Calculated properties

* LaCeSc2O6 [Pmc2_1, no. 26]: r2SCAN+U calculated direct band gap 1.92 eV
* BiMoF6 [Fm-3m]: r2SCAN meta-GGA volume 20 Å³/atom
* B2CO5 [C2, no. 5], without spin polarization: DFT (PBE) crystallographic density D_x 2.07 g/cm^3, cohesive energy of the solid 6.30 eV per atom
* cubic RbCaF3: HSE06 hybrid DFT calculated direct band gap 8.90 eV [measured: band gap = 10.9 eV]
* Ni2BeSi [Fm-3m, no. 225]: DFT (PBE) E_form -0.5 eV per atom
* Rb2AgAuCl4 [Fmmm, no. 69]: r2SCAN+rVV10 volume 29 Å³/atom
* MgRh2As [Fm-3m, no. 225]: r2SCAN+rVV10 E_form -0.4 eV per atom
* VCrGaC [P6_3mc, no. 186]: r2SCAN meta-GGA crystallographic density D_x 6.55 g/cm^3, formation energy with respect to competing phases 40 meV per atom, cohesive energy of the solid 4.98 eV per atom, D(E_F) 0.45 per eV per atom